First-principles data

| Crystal | System | Theory | Remark | Result |
|---|---|---|---|---|
| amorphous SiCN:H with a hydrogen content of 39 at.% (simulation cell Si36N22C28H54) | one Xe atom, at the minimum-energy site of one simulation cell, centre 2.96 Å from the closest atom of the guest-free glass, closest contact Xe···H = 3.05 Å | rev-vdW-DF2 on r²SCAN+rVV10 geometries | not checked against measurements; the glass is a bond-switching model | E_sol (vs. free gas, < 0 if bound) -0.39 eV |
| amorphous InGaZnO4 of low density (5.53 g/cm³) | O atom (bonded to 3 Ga; 3.86 Å from the defect) at interstitial H (charge +1; as a hydroxyl; nearest metals In at 2.6 Å, Ga at 2.6 Å, In at 3.0 Å, Ga at 3.0 Å and Zn at 3.5 Å) | LAK on r²SCAN geometries | such values missed their lab check; a learned potential made the glass; includes a lasting rearrangement of the glass | ¹⁷O C_Q 4.45 MHz |
| IrF6(ads) on IrSi(011) (b < a < c setting) with outermost Si layer | - | detailed balance with unit sticking on optB88-vdW//rev-vdW-DF2 | the same calculation in rev-vdW-DF2 missed its lab check on binding energies | log10 k_des(200 °C) in s⁻¹ -32.4; log10 k_des(300 °C) in s⁻¹ -24.0; log10 k_des(400 °C) in s⁻¹ -18.2 |
| perovskite CaTiO3:Sn (6 Sn_Ti per 8 f.u.) | one SQS realization, zero-stress geometry, s.g. P21, a ≤ b ≤ c in pseudocubic notation | r²SCAN+rVV10 | this method missed its lab check | frequency of the soft mode polarized along a 123 1/cm; soft TO mode frequency for E ∥ b 207 1/cm; soft-mode frequency along the c axis 212 1/cm; ratio of the soft-mode dielectric strength to the ionic permittivity along a 0.16; Δε_soft/ε_ion along b 0.10; soft-mode dielectric strength normalised to the sum over all polar phonons (E ∥ c) 0.16 |
| Na adatom on a free-standing 1T-TiS2 monolayer containing a single top-layer S vacancy | - | rev-vdW-DF2 on r²SCAN+rVV10 geometries | the same calculation in r2SCAN+rVV10 missed its lab check | adsorption energy at the most stable site, relative to the isolated atom (positive = bound) 2.71 eV; ETS − E_free atom for penetration through the sheet 1.01 eV; energy at the global minimum site vs. adatom on the pristine sheet 0.11 eV; energy change from an adatom on the pristine sheet to the transition state for crossing the sheet 3.83 eV |
| bare Cu(111) | H2 adsorbed on a full inhibitor layer of butylphosphonic acid (bound by BuPO3H2 → PC4H10O3* + ½ H2; 5.4 per nm²), 1.48 nm² cell, gas at 10 Pa | transition-state theory on optB88-vdW//r²SCAN+rVV10 | r2SCAN+rVV10 missed its lab check on layers' densities and losses; includes a rearrangement of the surface | log10(equilibrium coverage) of the molecularly adsorbed species at 250 °C, as a fraction of sites and with reactions neglected -6.4 |
| amorphous Ga-Zn oxide (Ga:Zn = 1:2) | O atom (bonded to 2 Ga and 1 Zn; 3.75 Å from the defect) at an O vacancy (charge 0; the missing O was bonded to 1 Ga and 2 Zn; nearest metals Ga at 1.5 Å, Zn at 1.6 Å, Zn at 2.0 Å, Ga at 3.1 Å and Zn at 3.6 Å) | r2SCAN | not checked against measurements; a learned potential made the glass; with the core hole its sign may differ | initial-state ΔBE(O 1s) vs. the O mean in the defect-free film 0.35 eV; defect-induced initial-state shift in the O 1s binding energy of the same atom -0.03 eV |
| amorphous Si3N4 with 4.3 NH2 and 4.3 NH per nm² | tricarbonyl(cycloheptatriene)molybdenum adsorbed on a full inhibitor layer of acetic acid (bound by AcOH + NH2* → C2H3O2* + NH3; 4.3 per nm²), less one molecule per cell,, 1.16 nm² cell, gas at 10 Pa | transition-state theory on rev-vdW-DF2//r²SCAN+rVV10 | not checked against measurements; one patch of a glass that a learned potential made; the slab has a lower form; with estimated vibrations | log10(equilibrium coverage) of the molecularly adsorbed species at 250 °C, as a fraction of sites and with reactions neglected -7.7 |